We ran PBE0-D3(BJ)//ωB97X-D3(BJ) on the gas-phase dissociative electron attachment e⁻ + Y(vinyl)Cl2 → YCl2 + C2H3⁻ (remark: not checked against measurements) and found that its thermodynamic threshold (T = 0 K) is 2.88 eV.

When the gas-phase ion-pair formation e⁻ + MoMeCl → MoMe⁺ + Cl⁻ + e⁻ is calculated with PBE0-D3(BJ)//ωB97X-D3(BJ) (remark: not checked against measurements), the thermodynamic threshold (T = 0 K) is 7.83 eV.

We ran ωB97M-V//ωB97X-D3(BJ) on the gas-phase dissociative ionization e⁻ + SiH(OMe)3 → SiH(OMe)2 + OCH3⁺ (rearranged) + 2 e⁻ (remark: not checked against measurements) and found that its thermodynamic threshold (T = 0 K) is 12.39 eV.

When the gas-phase dissociative ionization e⁻ + SiMe3(Me-amd) → SiMe2(Me-amd) + CH3⁺ + 2 e⁻ (Me-amd: N,N'-dimethylacetamidinato) is calculated with ωB97M-V//ωB97X-D3(BJ) (remark: not checked against measurements), the thermodynamic threshold (T = 0 K) is 13.33 eV.

When the ionizing electron–WF5(OH) collision in the gas phase that yields the WF5 cation, a neutral OH fragment and 2 free electrons is calculated with PBE0-D3(BJ)//ωB97X-D3(BJ) (remark: not checked against measurements), the thermodynamic threshold (T = 0 K) is 13.06 eV.

When the gas-phase ion-pair process e⁻ + TiCl(NH2)2 → TiCl(NH2)⁺ + NH2⁻ + e⁻ is calculated with r²SCAN-D4//ωB97X-D3(BJ) (remark: not checked against measurements), the thermodynamic threshold (T = 0 K) is 10.58 eV.

We ran B2GP-PLYP-D3(BJ)//ωB97X-D3(BJ) on the gas-phase dissociative electron attachment e⁻ + ZnEt(SMe) → Zn(SMe)⁻ + C2H5 (remark: not checked against measurements) and found that its thermodynamic threshold (T = 0 K) is 1.14 eV.

When the gas-phase ion-pair formation e⁻ + GaMe2(nPr) → GaMe2⁺ + nPr⁻ + e⁻ is calculated with CCSD(T)//ωB97X-D3(BJ) (remark: not checked against measurements), the thermodynamic threshold (T = 0 K) is 9.11 eV.

We ran B2GP-PLYP-D3(BJ)//ωB97X-D3(BJ) on the electron-induced cleavage of a free CHF2CF2CHF2 molecule into neutral CHF2CF2, the CHF2⁺ fragment ion and 2 outgoing electrons (parent molecule: 1,1,2,2,3,3-hexafluoropropane) (remark: this method's mean absolute error is over its lab check's limit) and found that its thermodynamic threshold (T = 0 K) is 12.53 eV.

We ran CCSD(T)//ωB97X-D3(BJ) on the gas-phase dissociative ionization e⁻ + SiCl(SH) → Si(SH) + Cl⁺ + 2 e⁻ (remark: not checked against measurements) and found that its thermodynamic threshold (T = 0 K) is 17.20 eV.

When the gas-phase dissociative electron attachment e⁻ + InMe2(PH3) → InMe2⁻ + PH3 is calculated with ωB97M-V//ωB97X-D3(BJ) (remark: not checked against measurements), the thermodynamic threshold (T = 0 K) is -1.03 eV.

We ran PBE0-D3(BJ)//ωB97X-D3(BJ) on the gas-phase dissociative electron attachment e⁻ + CF2=CFCH=CH2 → CF2CFCHCH⁻ + H (parent molecule: 1,1,2-trifluoro-1,3-butadiene) (remark: not checked against measurements) and found that its thermodynamic threshold (T = 0 K) is 3.38 eV.